## vacancy-compensated Sc-doped HfO2 (monoclinic, P21/c) with 12.5% Sc on cation sites and 3.12% vacancies on O sites, in-plane cell vectors of the polar phase's (001) plane scaled by -2% biaxial strain, own orientation of lowest energy, one special quasi-random Hf28Sc4O62 cell
r2SCAN+rVV10 results
remark: not checked against measurements
⟨ε^S⟩, static relative permittivity: 16.0
static relative permittivity perpendicular to the film plane, strain held fixed, long axis along the normal and twofold axis lying in the plane: 14.6
direction-averaged optical permittivity: 4.54
smallest principal value of ε_r^S (static): 14.0
ε_2^S (static, ε_1^S ≤ ε_2^S ≤ ε_3^S, principal values): 16.8
largest principal static dielectric constant at fixed strain: 17.2

## charge-compensated Sc-doped tetragonal Hf0.5Zr0.5O2 (P42/nmc) with Sc on 12.5% of cation sites and vacancies on 3.12% of O sites, in-plane cell vectors of the polar phase's (001) plane scaled by -2% biaxial strain, own orientation of lowest energy, one special quasi-random Hf14Zr14Sc4O62 cell
r²SCAN results
remark: the same calculation in r2SCAN+rVV10 missed its lab check; the tetragonal cell is distorted, and is tetragonal only on average
⟨ε^S⟩, static relative permittivity: 30.2
static ε_zz at fixed strain (z along both the film normal and the fourfold axis): 21.0
smallest principal value of ε_r^S (static): 20.9
ε_2^S (static, ε_1^S ≤ ε_2^S ≤ ε_3^S, principal values): 28.1
largest principal static dielectric constant at fixed strain: 41.5

## Ce-doped t-HfO2 (P42/nmc) at 12.5% of cation sites, with dopants filling successive neighbouring cation planes perpendicular to the polar-phase b axis, Hf28Ce4O64 periodic cell, no epitaxial constraint, relaxed lattice
HSE06 results
remark: the same calculation in r2SCAN+rVV10 missed its lab check; functionals disagree widely
⟨ε^S⟩, static relative permittivity: 85.3
smallest principal value of ε_r^S (static): 20.3
ε_2^S (static, ε_1^S ≤ ε_2^S ≤ ε_3^S, principal values): 111.8
largest principal static dielectric constant at fixed strain: 123.8

## tetragonal (P42/nmc) HfO2 with Ce on 25% of the cation sites, stress-free, one quasi-random Hf24Ce8O64 cell
r²SCAN results
remark: the same calculation in r2SCAN+rVV10 missed its lab check; the tetragonal cell is distorted, and is tetragonal only on average; the cell is held, and may deform if free; linear only in small fields; functionals disagree widely
⟨ε^S⟩, static relative permittivity: 40.9
smallest principal value of ε_r^S (static): 23.3
ε_2^S (static, ε_1^S ≤ ε_2^S ≤ ε_3^S, principal values): 38.5
largest principal static dielectric constant at fixed strain: 60.9

## tetragonal P42/nmc Hf0.5Zr0.5O2 with Ge substituting 6.25% of the cations, in-plane cell vectors of the polar phase's (111) plane scaled by +3% biaxial strain, own orientation of lowest energy, one special quasi-random Hf15Zr15Ge2O64 cell
r²SCAN results
remark: the same calculation in r2SCAN+rVV10 missed its lab check; the tetragonal cell is distorted, and is tetragonal only on average
⟨ε^S⟩, static relative permittivity: 34.3
strain-clamped static relative permittivity normal to the film, c axis at about 55° to the normal: 25.7
smallest principal value of ε_r^S (static): 20.1
ε_2^S (static, ε_1^S ≤ ε_2^S ≤ ε_3^S, principal values): 28.6
largest principal static dielectric constant at fixed strain: 54.2

## monoclinic (P21/c) HfO2 with Zr on 50% of cation sites, the dopants filling adjacent cation planes in turn, normal to the polar phase's b axis, Hf16Zr16O64 periodic cell, no epitaxial constraint, relaxed lattice
LDA results
⟨ε^S⟩, static relative permittivity: 18.5
smallest principal value of ε_r^S (static): 15.1
ε_2^S (static, ε_1^S ≤ ε_2^S ≤ ε_3^S, principal values): 19.2
largest principal static dielectric constant at fixed strain: 21.2

## o-Hf0.5Zr0.5O2 (Pca2₁, polar) with 1.56% of O sites vacant and uncompensated, unstressed, disorder represented by a single Hf16Zr16O63 quasirandom cell
LDA results
remark: not checked against measurements
⟨ε^S⟩, static relative permittivity: 22.8
direction-averaged optical permittivity: 5.56
clamped static relative permittivity along a (long axis): 20.3
κ along b (static, fixed strain): 25.0
static k value along the polar c axis at fixed strain: 23.1

## polar orthorhombic (Pca21) Hf0.5Zr0.5O2 with Al on 6.25% of the cation sites and compensating vacancies on 1.56% of the O sites, (001) film at -2% biaxial strain, one quasi-random Hf15Zr15Al2O63 cell
LDA results
remark: not checked against measurements
⟨ε^S⟩, static relative permittivity: 23.2
through-thickness static dielectric constant at fixed strain: 27.2
direction-averaged optical permittivity: 5.23
clamped static relative permittivity along a (long axis): 19.3
κ along b (static, fixed strain): 23.3
static k value along the polar c axis at fixed strain: 27.2

## polar orthorhombic (Pca21) Hf0.5Zr0.5O2 with Zn on 3.12% of the cation sites and compensating vacancies on 1.56% of the O sites, (001) film at -2% biaxial strain, one quasi-random Zr16Hf15ZnO63 cell
r2SCAN+rVV10 results
remark: not checked against measurements
⟨ε^S⟩, static relative permittivity: 22.3
through-thickness static dielectric constant at fixed strain: 25.6
direction-averaged optical permittivity: 4.88
clamped static relative permittivity along a (long axis): 18.9
κ along b (static, fixed strain): 22.3
static k value along the polar c axis at fixed strain: 25.6

## Pca2₁ ZrO2, -1% biaxial strain in the (101) plane of the film
LDA results
remark: not checked against measurements
⟨ε^S⟩, static relative permittivity: 23.9
through-thickness static dielectric constant at fixed strain: 23.5
direction-averaged optical permittivity: 5.51
clamped static relative permittivity along a (long axis): 20.9
κ along b (static, fixed strain): 25.5
static k value along the polar c axis at fixed strain: 25.2

## 6.25 cat.% La + 3.12 cat.% Ge co-doped tetragonal ZrO2 (P42/nmc) with compensating O vacancies on 1.56% of O sites, unstressed, disorder represented by a single Zr29La2GeO63 quasirandom cell
r²SCAN results
remark: the same calculation in r2SCAN+rVV10 missed its lab check; the tetragonal cell is distorted, and is tetragonal only on average
⟨ε^S⟩, static relative permittivity: 38.8
smallest principal value of ε_r^S (static): 22.9
ε_2^S (static, ε_1^S ≤ ε_2^S ≤ ε_3^S, principal values): 42.7
largest principal static dielectric constant at fixed strain: 50.7

## monoclinic (P21/c) Hf0.5Zr0.5O2 with Sn on 6.25% of the cation sites, clamped to the polar phase's (111) plane at 0% biaxial strain, in its own lowest orientation, one quasi-random Hf15Zr15Sn2O64 cell
PBEsol results
remark: not checked against measurements; the monoclinic phase is strongly distorted
⟨ε^S⟩, static relative permittivity: 25.1
clamped static ε_⊥, with the long axis at approx. 55° and the twofold axis at approx. 55° to the film normal and the normal within its acute angle: 21.8
direction-averaged optical permittivity: 5.10
smallest principal value of ε_r^S (static): 16.6
ε_2^S (static, ε_1^S ≤ ε_2^S ≤ ε_3^S, principal values): 23.7
largest principal static dielectric constant at fixed strain: 34.9

## Ge-doped monoclinic ZrO2 (P21/c) with 3.12% of cation sites doped and uncompensated O vacancies on 3.12% of O sites, unstressed, disorder represented by a single Zr31GeO62 quasirandom cell
HSE06 results
remark: not checked against measurements
⟨ε^S⟩, static relative permittivity: 19.1
direction-averaged optical permittivity: 4.69
smallest principal value of ε_r^S (static): 16.4
ε_2^S (static, ε_1^S ≤ ε_2^S ≤ ε_3^S, principal values): 19.6
largest principal static dielectric constant at fixed strain: 21.4

## Pca2₁ Hf0.5Zr0.5O2, (001)-oriented film at +2% biaxial strain, single Hf16Zr16O64 special quasirandom structure
r2SCAN+rVV10 results
remark: not checked against measurements
⟨ε^S⟩, static relative permittivity: 25.3
through-thickness static dielectric constant at fixed strain: 25.7
direction-averaged optical permittivity: 4.89
clamped static relative permittivity along a (long axis): 21.3
κ along b (static, fixed strain): 28.8
static k value along the polar c axis at fixed strain: 25.7

## rutile (001) TiO2/GeO2 SL, 1 and 3 cation planes in turn, stress-free, space group Cmmm, the ideal rutile cell's axes a ≤ b, single domain at 0 K and fixed strain
PBEsol results
remark: the same calculation in r2SCAN+rVV10 missed its lab check; undoped rutile TiO2 comes out much too soft
mean zero-frequency dielectric permittivity ε(0): 25.8
cross-plane static dielectric constant κ: 19.4
static dielectric tensor component ε_aa: 29.1
static permittivity ε_b: 29.1
static dielectric constant along c: 19.4

## Ruddlesden–Popper (RP) compound Sr5Ti4O13, coherent (001) film at +0.5% biaxial strain, one C2/c domain, ideal R-P cell axes chosen so that a ≤ b, 0 K, strain held constant
LDA results
remark: the same calculation in r2SCAN+rVV10 missed its lab check; functionals disagree on whether it's polar
mean zero-frequency dielectric permittivity ε(0): 413
static dielectric constant ε_s normal to the film plane: 42.3
static dielectric tensor component ε_aa: 600
static permittivity ε_b: 600
static dielectric constant along c: 42.3

## polar orthorhombic (Pca21) Hf0.5Zr0.5O2 with Ba on 3.12% of the cation sites and compensating vacancies on 1.56% of the O sites, (001)-oriented film at +1% biaxial strain, single Zr16Hf15BaO63 special quasirandom structure
PBEsol results
remark: not checked against measurements
⟨ε^S⟩, static relative permittivity: 25.9
through-thickness static dielectric constant at fixed strain: 26.7
direction-averaged optical permittivity: 5.30
clamped static relative permittivity along a (long axis): 22.7
κ along b (static, fixed strain): 28.2
static k value along the polar c axis at fixed strain: 26.7

## charge-compensated Al-doped tetragonal Hf0.5Zr0.5O2 (P42/nmc) with Al on 12.5% of cation sites and vacancies on 3.12% of O sites, unstressed, disorder represented by a single Hf14Zr14Al4O62 quasirandom cell
r2SCAN+rVV10 results
remark: this method missed its lab check; the tetragonal cell is distorted, and is tetragonal only on average
⟨ε^S⟩, static relative permittivity: 24.6
smallest principal value of ε_r^S (static): 20.5
ε_2^S (static, ε_1^S ≤ ε_2^S ≤ ε_3^S, principal values): 25.1
largest principal static dielectric constant at fixed strain: 28.0

## tetragonal (P42/nmc) Hf0.5Zr0.5O2 doped with Ge on 3.12% of the cation sites, plus uncompensated vacancies on 1.56% of the O sites, unstressed, disorder represented by a single Zr16Hf15GeO63 quasirandom cell
r²SCAN results
remark: the same calculation in r2SCAN+rVV10 missed its lab check; the tetragonal cell is distorted, and is tetragonal only on average; functionals disagree widely
⟨ε^S⟩, static relative permittivity: 36.8
smallest principal value of ε_r^S (static): 21.0
ε_2^S (static, ε_1^S ≤ ε_2^S ≤ ε_3^S, principal values): 40.8
largest principal static dielectric constant at fixed strain: 48.7

## vacancy-compensated Ca-doped Hf0.5Zr0.5O2 (monoclinic, P21/c) with 6.25% Ca on cation sites and 3.12% vacancies on O sites, in-plane cell vectors of the polar phase's (111) plane scaled by 0% biaxial strain, own orientation of lowest energy, one special quasi-random Hf15Zr15Ca2O62 cell
PBEsol results
remark: not checked against measurements; the monoclinic phase is strongly distorted
⟨ε^S⟩, static relative permittivity: 24.0
clamped static ε_⊥, with the long axis at approx. 55° and the twofold axis at approx. 55° to the film normal and the normal within its acute angle: 21.8
direction-averaged optical permittivity: 4.99
smallest principal value of ε_r^S (static): 17.4
ε_2^S (static, ε_1^S ≤ ε_2^S ≤ ε_3^S, principal values): 23.2
largest principal static dielectric constant at fixed strain: 31.3

## vacancy-compensated Ga-doped ZrO2 (monoclinic, P21/c) with 6.25% Ga on cation sites and 1.56% vacancies on O sites, in-plane cell vectors of the polar phase's (001) plane scaled by 0% biaxial strain, own orientation of lowest energy, one special quasi-random Zr30Ga2O63 cell
r2SCAN+rVV10 results
remark: not checked against measurements
⟨ε^S⟩, static relative permittivity: 19.7
static relative permittivity perpendicular to the film plane, strain held fixed, long axis along the normal and twofold axis lying in the plane: 16.7
direction-averaged optical permittivity: 4.84
smallest principal value of ε_r^S (static): 16.4
ε_2^S (static, ε_1^S ≤ ε_2^S ≤ ε_3^S, principal values): 21.0
largest principal static dielectric constant at fixed strain: 21.7

## Sn-doped polar orthorhombic (Pca2_1) ZrO2 with Sn on 6.25% of the cation sites and uncompensated vacancies on 1.56% of the O sites, unstressed, disorder represented by a single Zr30Sn2O63 quasirandom cell
PBEsol results
remark: not checked against measurements
⟨ε^S⟩, static relative permittivity: 27.0
direction-averaged optical permittivity: 5.62
clamped static relative permittivity along a (long axis): 23.0
κ along b (static, fixed strain): 28.8
static k value along the polar c axis at fixed strain: 29.2

## vacancy-compensated, anion-doped Pca2₁ ZrO2 with N on 3.12% of anion sites and 1.56% of O sites empty, (111) film, ε_biaxial = 0%, Zr32O61N2 per cell
r2SCAN+rVV10 results
remark: not checked against measurements
⟨ε^S⟩, static relative permittivity: 25.0
through-thickness static dielectric constant at fixed strain: 25.5
direction-averaged optical permittivity: 5.14
clamped static relative permittivity along a (long axis): 21.5
κ along b (static, fixed strain): 26.1
static k value along the polar c axis at fixed strain: 27.4

## monoclinic ZrO2, space group P21/c, with Si substituted on 3.12% of the cation sublattice, unstressed, disorder represented by a single Zr31SiO64 quasirandom cell
r2SCAN+rVV10 results
⟨ε^S⟩, static relative permittivity: 19.2
smallest principal value of ε_r^S (static): 16.1
ε_2^S (static, ε_1^S ≤ ε_2^S ≤ ε_3^S, principal values): 19.8
largest principal static dielectric constant at fixed strain: 21.7